1. an isolated pair of neutral Sr and Y atoms, lowest electronic state found, relative to the separate atoms: scalar-relativistic CCSD(T) (remark: not checked against measurements) interaction energy (1 Å apart) 209.8 eV, interaction energy (1.1 Å apart) 142.9 eV, interaction energy (1.2 Å apart) 98.13 eV, interaction energy (1.3 Å apart) 67.86 eV, interaction energy (1.4 Å apart) 47.52 eV, interaction energy (1.5 Å apart) 33.53 eV
2. isolated S⁰–V⁰ atom pair, lowest electronic state found, relative to the separated-atom limit: scalar-relativistic MP2 (remark: not checked against measurements) interaction energy (1.3 Å apart) 14.79 eV, interaction energy (1.4 Å apart) 7.521 eV, interaction energy (1.5 Å apart) 2.823 eV, interaction energy (1.6 Å apart) -0.306 eV, interaction energy (1.8 Å apart) -3.365 eV
3. isolated Ga⁰–Y⁰ atom pair, lowest electronic state found, relative to the separated-atom limit: scalar-relativistic Hartree-Fock (remark: not checked against measurements) interaction energy (2.2 Å apart) 1.227 eV, interaction energy (2.4 Å apart) 0.102 eV
4. isolated Na⁰–Pb⁰ atom pair, lowest electronic state found, relative to the separated-atom limit: scalar-relativistic MP2 (remark: not checked against measurements; lacks spin-orbit coupling, which matters here) interaction energy (0.9 Å apart) 187.3 eV, interaction energy (1 Å apart) 120.9 eV, interaction energy (1.1 Å apart) 77.76 eV, interaction energy (1.2 Å apart) 50.64 eV, interaction energy (1.3 Å apart) 33.52 eV, interaction energy (1.4 Å apart) 22.54 eV
5. isolated Ge⁰–Re⁰ atom pair, lowest electronic state found, relative to the separated-atom limit: scalar-relativistic CCSD(T) (remark: not checked against measurements; lacks spin-orbit coupling, which matters here) interaction energy (1 Å apart) 179.7 eV, interaction energy (1.1 Å apart) 113.5 eV, interaction energy (1.2 Å apart) 72.65 eV, interaction energy (1.4 Å apart) 29.38 eV, interaction energy (1.6 Å apart) 10.21 eV, interaction energy (1.8 Å apart) 1.784 eV
6. an isolated pair of neutral Na and Re atoms, lowest electronic state found, relative to the separate atoms: scalar-relativistic PBE0 (remark: not checked against measurements) interaction energy (0.25 Å apart) 7862.9 eV, interaction energy (0.3 Å apart) 5010.0 eV, interaction energy (0.35 Å apart) 3336.5 eV, interaction energy (0.4 Å apart) 2316.2 eV, interaction energy (0.45 Å apart) 1656.2 eV, interaction energy (0.5 Å apart) 1203.9 eV
7. an isolated pair of neutral Sc and I atoms, lowest electronic state found, relative to the separate atoms: scalar-relativistic MP2 (remark: not checked against measurements) interaction energy (0.25 Å apart) 11318.3 eV, interaction energy (0.3 Å apart) 7312.4 eV, interaction energy (0.35 Å apart) 4938.5 eV, interaction energy (0.4 Å apart) 3473.6 eV, interaction energy (0.5 Å apart) 1888.4 eV, interaction energy (0.6 Å apart) 1061.8 eV
8. isolated Li⁰–Cu⁰ atom pair, lowest electronic state found, relative to the separated-atom limit: scalar-relativistic ωB97M-V (remark: not checked against measurements) interaction energy (0.07 Å apart) 10676.6 eV, interaction energy (0.1 Å apart) 6259.2 eV, interaction energy (0.125 Å apart) 4375.5 eV, interaction energy (0.15 Å apart) 3199.5 eV, interaction energy (0.2 Å apart) 1841.4 eV, interaction energy (0.25 Å apart) 1128.5 eV
9. isolated N⁰–Ta⁰ atom pair, lowest electronic state found, relative to the separated-atom limit: scalar-relativistic LDA (remark: not checked against measurements) interaction energy (0.2 Å apart) 8076.9 eV, interaction energy (0.25 Å apart) 4918.8 eV, interaction energy (0.3 Å apart) 3196.7 eV, interaction energy (0.35 Å apart) 2144.6 eV, interaction energy (0.4 Å apart) 1475.6 eV, interaction energy (0.45 Å apart) 1043.6 eV
10. an isolated pair of neutral He and Mn atoms, lowest electronic state found, relative to the separate atoms: scalar-relativistic LDA (remark: not checked against measurements) interaction energy (0.05 Å apart) 10023.1 eV, interaction energy (0.07 Å apart) 6342.8 eV, interaction energy (0.1 Å apart) 3752.5 eV, interaction energy (0.125 Å apart) 2646.2 eV, interaction energy (0.15 Å apart) 1962.5 eV, interaction energy (0.2 Å apart) 1176.0 eV
11. isolated P⁰–Cd⁰ atom pair, lowest electronic state found, relative to the separated-atom limit: scalar-relativistic LDA (remark: not checked against measurements) interaction energy (1.2 Å apart) 43.92 eV, interaction energy (1.3 Å apart) 28.68 eV, interaction energy (1.4 Å apart) 18.67 eV, interaction energy (1.5 Å apart) 11.96 eV, interaction energy (1.6 Å apart) 7.422 eV, interaction energy (1.8 Å apart) 2.342 eV
12. isolated Re⁰–Hg⁰ atom pair, lowest electronic state found, relative to the separated-atom limit: scalar-relativistic Hartree-Fock (remark: not checked against measurements) interaction energy (0.45 Å apart) 7886.1 eV, interaction energy (0.5 Å apart) 5495.9 eV, interaction energy (0.6 Å apart) 2820.9 eV, interaction energy (0.7 Å apart) 1566.6 eV, interaction energy (0.8 Å apart) 909.5 eV, interaction energy (0.9 Å apart) 545.7 eV
13. an isolated pair of neutral Nb and Ta atoms, lowest electronic state found, relative to the separate atoms: scalar-relativistic ωB97M-V (remark: not checked against measurements) interaction energy (0.35 Å apart) 10044.6 eV, interaction energy (0.4 Å apart) 6886.7 eV, interaction energy (0.45 Å apart) 4829.6 eV, interaction energy (0.5 Å apart) 3402.0 eV, interaction energy (0.6 Å apart) 1782.3 eV, interaction energy (0.7 Å apart) 1010.8 eV
14. isolated Cd⁰–La⁰ atom pair, lowest electronic state found, relative to the separated-atom limit: scalar-relativistic MP2 (remark: not checked against measurements) interaction energy (1.6 Å apart) 26.93 eV, interaction energy (1.8 Å apart) 13.47 eV, interaction energy (2 Å apart) 6.863 eV, interaction energy (2.4 Å apart) 1.375 eV, interaction energy (2.6 Å apart) 0.463 eV, interaction energy (2.8 Å apart) 0.061 eV
15. isolated Co⁰–Pt⁰ atom pair, lowest electronic state found, relative to the separated-atom limit: scalar-relativistic r2SCAN (remark: not checked against measurements) interaction energy (0.35 Å apart) 7506.1 eV, interaction energy (0.4 Å apart) 5077.6 eV, interaction energy (0.45 Å apart) 3558.5 eV, interaction energy (0.5 Å apart) 2560.7 eV, interaction energy (0.6 Å apart) 1368.8 eV, interaction energy (0.7 Å apart) 742.5 eV
16. an isolated pair of neutral Xe and Tl atoms, lowest electronic state found, relative to the separate atoms: scalar-relativistic CCSD(T) (remark: not checked against measurements) interaction energy (0.45 Å apart) 6497.2 eV, interaction energy (0.5 Å apart) 4731.0 eV, interaction energy (0.6 Å apart) 2667.8 eV, interaction energy (0.7 Å apart) 1558.9 eV, interaction energy (0.9 Å apart) 606.3 eV, interaction energy (1 Å apart) 387.5 eV